Calculated properties

* monoclinic AuAl (No. 11), (100) slab, t_film = 19.1 Å: PBE surface energy 1.1 J m-2
* FeSi-type RuSi (P213), (001) surface, 7.1 Å film: r²SCAN (remark: doubtful: it includes the strain energy of another functional's geometry) surface energy 2.3 J m-2
* orthorhombic In2AlP2As (No. 44), (100) slab, t_film = 8.3 Å: rev-vdW-DF2 (remark: doubtful: it includes the strain energy of another functional's geometry) surface energy 0.8 J m-2
* In2GaAs2Sb (Imm2), (010) surface, 6.5 Å film: SevenNet-0 (machine-learned potential) surface energy 0.5 J m-2
* monoclinic YAl2N3 (No. 11), (100) slab, t_film = 16.7 Å: SevenNet-l3i5+D3(BJ) (machine-learned potential) surface energy 3.2 J m-2
* CaHgF2I2 (R-3m), (11-20) surface, 7.8 Å film: WC surface energy 0.2 J m-2
* cubic LuNiP (No. 216), (110) slab, t_film = 8.2 Å: PBEsol surface energy 1.7 J m-2
* hexagonal FeSe (No. 194), (11-20) slab, t_film = 3.8 Å: LDA (remark: doubtful: it includes the strain energy of another functional's geometry) surface energy 0.8 J m-2
* hexagonal NbMnGe (No. 189), (10-10) slab, t_film = 11.0 Å: LDA surface energy 2.8 J m-2
* B3 AlP, (110) slab, t_film = 9.7 Å: PBEsol surface energy 1.0 J m-2
* monoclinic Fe3CoNi2 (No. 12), (010) slab, t_film = 7.2 Å: SevenNet-0 (machine-learned potential) surface energy 2.0 J m-2
* RuCoSi2Sb2 (R3m), (11-20) surface, 4.2 Å film: SevenNet-l3i5 (machine-learned potential) surface energy 0.7 J m-2
* GeSe2 (I-42d), (110) surface, 8.6 Å film: PET-OMAD-S (machine-learned potential) surface energy 0.5 J m-2
* orthorhombic HfPtS2Se2 (No. 44), (110) slab, t_film = 5.3 Å: PET-OMat-S (machine-learned potential) surface energy 0.4 J m-2
* WC-type MoC, (11-20) slab, t_film = 8.7 Å: PBE surface energy 3.3 J m-2
* hexagonal CoTe (No. 194), (11-20) slab, t_film = 5.9 Å: PET-OMat-S (machine-learned potential) surface energy 0.6 J m-2